Calculated properties

[HISS] 4H-SiC (P6_3mc), vacancy–O complex (Vac_{C}–O_{C}), on the hexagonal site of C and the quasi-cubic site of C, net spin 1 μB at charge +3 and 0 μB at charge +2 (remark: one charge is never the lowest (negative U); the pair isn't bound at some charges; such barriers missed their lab check, and real ones can be far lower): height of the crossing point above the initial-state minimum in the configuration coordinate diagram, hole capture at q = +2 = 0.00 eV, Marcus barrier for hole capture in charge state +2 = 0.00 eV
[RPBE//rev-vdW-DF2] Hf(NH2)F2* → Hf(NH2)F* + F* on Hf/N-terminated HfN(100): barrier height from the adsorbed reactant to the transition state = 1.07 eV
[harmonic transition-state theory on RPBE//rev-vdW-DF2] the reaction Co(CO)2(NO)* → Co(CO)2* + NO* on Co/Si-terminated CoSi2(110): base-10 logarithm of the forward reaction rate constant in s⁻¹ at 200 °C = 11.7, base-10 logarithm of the forward reaction rate constant in s⁻¹ at 300 °C = 12.1, base-10 logarithm of the forward reaction rate constant in s⁻¹ at 400 °C = 12.4
[ωB97X-D3(BJ)] gas-phase protonolysis TS for Nb(CH3O)F4 + CH3OH → Nb(CH3O)2F3 + HF, singlet path: unsigned imaginary frequency ν_i = 332 cm-1, sum of Hirshfeld charges on the atoms of the first reactant = -0.03 e
[rev-vdW-DF2] reaction Mo(C6H6)2* → Mo(cyclo[CCHCHCHCHCH])(C6H6)* + H* on Mo(321) precovered with 10.8 H per nm², 1.67 nm² cell (remark: this method missed its lab check on clean surfaces' barriers; an adsorbate's ring lies on the surface, and has nearly left its metal): barrier height from the adsorbed reactant to the transition state = 0.57 eV
[ωB97X-D3(BJ)] gas-phase ligand exchange Rh(hfac)(CO)2 + SiH2Cl2 → RhH(CO)2 + SiHCl2OC(CF3)(CHC(CF3)(O)), hfac: hexafluoroacetylacetonate: Rh–O interatomic distance for the bond that reacts in the first reactant = 2.05 Å, first-reactant Mayer bond order for the Rh–O bond that undergoes reaction = 0.74, q_Hirshfeld(Rh) in the first reactant = 0.25 e, bond distance d(Si–H) (reactant 2, reacting bond) = 1.47 Å, BO_Mayer(Si–H) of the reacting bond in reactant 2 = 0.94, silicon partial charge in reactant 2 (Hirshfeld scheme) = 0.35 e
[HSE06 on r²SCAN+rVV10 geometries] a (110) superlattice of perovskite CaTiO3 and CaHfO3, 1 and 1 cation planes in turn, stress-free, space group P21/c (remark: not checked against measurements): calculated electronic band gap = 5.0 eV
[DFT-HSE06] zinc blende GaP, O–Cd complex (O_{P}–Cd_{Ga}), in its lowest form at each charge (remark: not checked against measurements): CTL (0/-2) referenced to the valence band edge, cell volume changed hydrostatically by -1.5% = 1.886 eV, CTL (0/-2) referenced to the valence band edge, cell volume changed hydrostatically by +1.5% = 1.856 eV, defect level (0/-2) above E_v with -2% biaxial strain in the (001) plane, in the energetically preferred orientation = 1.698 eV, defect level (0/-2) above E_v with +2% biaxial strain in the (001) plane, in the energetically preferred orientation = 1.661 eV, Fermi level above E_V at which the stable charge state changes between 0 and -2, for the lowest-energy defect orientation at -1% strain under uniaxial stress along [110] = 1.794 eV, Fermi level above E_V at which the stable charge state changes between 0 and -2, for the lowest-energy defect orientation at +1% strain under uniaxial stress along [110] = 1.804 eV
[DFT-r2SCAN] amorphous In-Zn-O with In:Zn = 1:2, Zn atom (bonded to 5 O; 2.45 Å from the defect) at interstitial H (charge -1; as a hydroxyl; nearest metals Zn at 2.4 Å, Zn at 2.5 Å, Zn at 2.5 Å, Zn at 2.5 Å and In at 3.1 Å) (remark: such values missed their lab check; a learned potential made the glass; it may ionize in a larger cell; metals trap two of the electrons, and in HSE06 such forms are almost never as stable as charge +1; includes a lasting rearrangement of the glass): ⁶⁷Zn quadrupolar coupling constant C_Q = 17.4 MHz, η (EFG) = 0.68
[harmonic transition-state theory on r²SCAN+rVV10//rev-vdW-DF2] reaction Ru(C6H6)(chd)* + O* → Ru(cyclo[CCHCHCHCHCH])(chd)* + OH* on Ru(0001), chd: 1,3-cyclohexadiene (remark: the same calculation in rev-vdW-DF2 missed its lab check on barriers; an adsorbate's ring lies on the surface, and has nearly left its metal): log10 of the reverse rate coefficient in s⁻¹ per surface site at 300 °C, for unit coverages of the reacting species = -15.7
[r²SCAN+rVV10 with HSE06 band edges] B3 AlSb, Se replacing Sb (remark: this method missed its lab check on levels): ZPL for capture of a valence-band hole (initial charge state 0) = 1.56 eV, relaxation energy E_rel (hole capture, initial charge 0) = 0.09 eV, emission FWHM at 300 K for hole capture in charge state 0 = 0.16 eV
[one-shot HSE06 on r²SCAN+rVV10 orbitals and geometries] a free-standing (101) film of 12 cation layers cut from polar orthorhombic (Pca21) Hf0.5Zr0.5O2, polar axis c, Hf and Zr in alternate planes, 1×2 cell, with 1 × (O²⁻ added on the positive face and O²⁻ taken off on the negative face) per 74 Å² cell (remark: not checked against measurements; the bare film is only metastable): total-energy difference from the pristine slab per charge pair introduced at the surfaces (negative = stabilizing) = -1.830 eV, change in ionization potential relative to the bare film (from the bulk VBM, averaged over both surfaces) = -0.08 eV
[rev-vdW-DF2] Al(CH3)3 on Al/Ir-terminated IrAl(110) with 9.8 preadsorbed F atoms/nm², 1.02 nm² cell (remark: this method missed its lab check on clean surfaces; the surface itself rearranges; the layer rearranges into a higher form than its reference, and a lower one may exist; an adsorbed state may be short-lived; it may split as it lands; the layer has a lower arrangement that the search missed; the search may have missed a lower arrangement of the layer; may include a further rebuilding of the surface): adsorption energy, with more negative values meaning stronger binding = -2.56 eV
[DFT-r2SCAN] amorphous In-Zn-O with In:Zn = 1:5, O atom (bonded to 1 In and 3 Zn; 3.51 Å from the defect) at interstitial H (charge -1; as a hydroxyl; nearest metals Zn at 2.5 Å, Zn at 2.6 Å, Zn at 2.6 Å, Zn at 2.7 Å and In at 2.7 Å) (remark: such values missed their lab check; a learned potential made the glass; it may ionize in a larger cell; metals trap two of the electrons, and in HSE06 such forms are almost never as stable as charge +1; includes a lasting rearrangement of the glass): C_Q(¹⁷O) = 1.81 MHz, η (EFG) = 0.76
[DFT-HSE06] Si_S in free-standing monolayer 1T-ZrS2 (remark: one charge is never the lowest in HSE06 (negative U); a charge is only barely stable; such values missed their lab check): (-/2-) thermodynamic transition level above the valence band edge = 1.94 eV, (-/2-) thermodynamic transition level below the conduction band edge = 0.11 eV, charge-state transition energy E(-1/-2) on the absolute vacuum scale = -5.17 eV
[DFT-HSE06] alpha-Al2O3 (R-3c), Pb on Al's site, net spin 0 μB at charge +1 and 1 μB at charge 0 (remark: such barriers missed their lab check, and real ones can be far lower): classical barrier for electron capture at charge state +1 (configuration-coordinate diagram) = 0.89 eV, ΔE_b for e⁻ capture (Marcus), initial charge state +1 = 0.98 eV, height of the crossing point above the initial-state minimum in the configuration coordinate diagram, hole capture at q = 0 = 1.62 eV, Marcus barrier for hole capture in charge state 0 = 1.14 eV
[ωB97M-V/SMD//B3LYP-D4] the aqueous cleavage of the Ti-N bond of Ti(OH)3-NHTi(OH)3 (a cluster model of the oxidised surface of a nitride of Ti) by H3PO4, 3 further explicit waters, etchant at 1 mol/L, a path on which the metal first binds the new group (remark: this method missed its lab check; rough, as its top isn't a saddle; the metal has fewer neighbors than in many solids, so may react far more easily than its film; the metal may hold too few waters; ωB97M-V's barriers on metals are below measured ones; forms with a further bridge, which can be much lower, were left out): overall free-energy barrier ΔG‡ (25 °C, largest climb from the reactants or any earlier minimum) = 48.1 kJ mol⁻¹, log10 of the Eyring rate constant per bond (s⁻¹) at 25 °C and 1 M etchant = 4.4
[ωB97M-V//r²SCAN+rVV10] (01-12) face of α-AlF3 after addition of one AlF3 formula unit, ligand transfer F* + TiCl4 → Cl* + TiFCl3, which hands Cl to the added Al atom (originally bonded to 5 F; already with 2 Cl in place of as many F), 1.92 nm² cell (remark: not checked against measurements; a state may be metastable): net reaction energy including product desorption, relative to the separated reactants, for the lowest-energy surface form found = 0.16 eV
[optB86b-vdW on r²SCAN geometries] TiRu (Pm-3m), Be replacing Ti (remark: not checked against measurements; may not be converged with the cell's size): dissolution energy of Be with elemental bulk Be and Ti as reference states = 0.85 eV
[ωB97X-D3(BJ)] the transition state of the gas-phase ligand exchange WOF4 + BCl3 → WOClF3 + BCl2F, singlet path, step 2 of 2: length of the W–F bond that is cleaved in the reaction = 2.30 Å, Mayer bond order of the reaction's scissile W–F bond = 0.21, length of the B–Cl bond that is cleaved in the reaction = 2.54 Å, Mayer bond order of the reaction's scissile B–Cl bond = 0.26, W-Cl internuclear distance for the bond formed in going from reactants to products = 2.43 Å, W-Cl Mayer bond order (bond formed by the reaction) = 0.79
[rev-vdW-DF2] amorphous InGaZnO4 with 6.9 OH/nm², band of the bend of OH bonded to two Zn (one mode per cell) at the reacting site before the step O-H* + TiCl4 → O-TiCl3* + HCl, 1.2 nm² cell (remark: not checked against measurements; one small patch, and a learned potential made the glass): I_IR per cell (E ⊥ surface) = 5.1 km/mol
[r²SCAN+rVV10] a-Si2N2O, reaction Si-O + H2S → Si-SH + H-O of one molecule with one Si-O bond, at one 1.64 Å bond picked as typical, with the attacked Si bonded to 1 O and 3 N, and the leaving O to 2 Si at an angle of 114° to the bond (remark: a learned potential made the glass; other bonds change too; the attacked bond doesn't fully break): ΔE_ZPE for the reaction (starting from the free gas and the empty glass) = 0.17 eV
[r²SCAN-D4//ωB97X-D3(BJ)] gaseous CrF5, name: chromium pentafluoride (remark: not checked against measurements; this method's vertical and adiabatic electronic energies are in an impossible order, so at least one is poor): vertical ionization energy = 12.00 eV
[r²SCAN on r²SCAN+rVV10 geometries] F-terminated Si(100)-(2×1) (one F per dimer atom), O atom (bonded to C and Al, and to Si of the surface) of intact adsorbed AlMe2(OiPr), coverage 0.85 per nm² (remark: at best metastable, as a reacted form is lower): ground-state Bader charge of O = -1.43 e, Q_Bader of O (final state, incl. core-hole charge) = -0.87 e, screening electrons gained by the adsorbate with the core hole (Bader count, which overstates charge transfer) = 0.17